Computed values

Calculations on SrNi₅As₃ in Cmcm with DFT-r2SCAN yield a Bader partial charge averaged over Sr sites of 1.40 e, a Bader partial charge averaged over Ni sites of 0.03 e and a Bader partial charge averaged over As sites of -0.51 e.